First-principles data

Cu2PbPAs [P4mm, #99], external pressure of 8 GPa by GGA-PBE -> lattice constant a 3.629 Å, lattice constant c 7.260 Å, density 7.643 g/cm³, mean distance to the nearest neighbour 2.467 Å, shortest distance from P to its first shell of neighbours 2.366 Å, longest distance from P to its first shell of neighbours 2.366 Å
SnSi5C6 [Cm, #8], +1.5% axial strain in the [001] direction by GGA-PBE -> lattice constant a 16.52 Å, lattice constant b 3.162 Å, lattice constant c 5.288 Å, density 3.984 g/cm³, mean distance to the nearest neighbour 1.915 Å, shortest distance from C to its first shell of neighbours 1.841 Å
HfZrN2 [P-6m2, #187] by r²SCAN -> lattice constant a 3.160 Å, lattice constant c 5.454 Å, density 10.49 g/cm³, mean distance to the nearest neighbour 2.269 Å
NaLiCu2Se2 [Immm], -1% biaxial strain in the (001) plane by GGA-PBEsol -> lattice constant a 5.426 Å, lattice constant b 10.02 Å, lattice constant c 10.92 Å, density 3.527 g/cm³, mean distance to the nearest neighbour 2.392 Å, shortest distance from Cu to its first shell of neighbours 2.244 Å
NaBiS2 [P4/mmm, #123], external pressure of 1 GPa by r²SCAN -> lattice constant a 4.039 Å, lattice constant c 5.501 Å, density 5.480 g/cm³, mean distance to the nearest neighbour 2.750 Å, shortest distance from Na to its first shell of neighbours 2.750 Å, longest distance from Na to its first shell of neighbours 2.856 Å
WSeTe, 2D sheet by GGA-PBEsol -> lattice constant a 3.383 Å, mean distance to the nearest neighbour 2.594 Å, height between the outermost atoms 3.492 Å, shortest distance from Se to its first shell of neighbours 2.538 Å, longest distance from Se to its first shell of neighbours 2.538 Å
TiNbRuAl [F-43m, #216], external pressure of 2.5 GPa by GGA-PBE -> lattice constant a 6.305 Å, density 7.124 g/cm³, mean distance to the nearest neighbour 2.730 Å, shortest distance from Ti to its first shell of neighbours 2.730 Å, longest distance from Ti to its first shell of neighbours 2.730 Å, change in volume -1.417 %
Cr3Co3O8 [R-3m, #166] by PBE+U -> lattice constant a 5.960 Å, lattice constant c 14.37 Å